Calculated properties

crystal, system, functional, remark, shortest Si-O bond distance [Å], distance from Si to its farthest bonded O neighbor [Å], Si(surface)-O(adsorbate) bond distance [Å]
amorphous SiO2 bearing 4.1 fluorine atoms per square nanometer, "surface Si atom (bonded to 4 O, and to O of the adsorbate; 3.1 Å below the adsorbate-free surface's top heavy atom) beside intact adsorbed BuPO3H2, coverage 0.69 per nm²", r²SCAN+rVV10, "one small patch, and a learned potential made the glass; the surface is metastable, as it has a lower form", 1.67, 1.79, 1.74